Crystal & Space group & System & Method & Result \\
\hline
La3YO6 & P3m1, trigonal & - & LDA & a-axis length 3.823 Å; c 11.77 Å \\
In2Bi & P-6m2, hexagonal & (11-20) face, 8.1 Å thick film & PBEsol & computed band gap 0.00 eV \\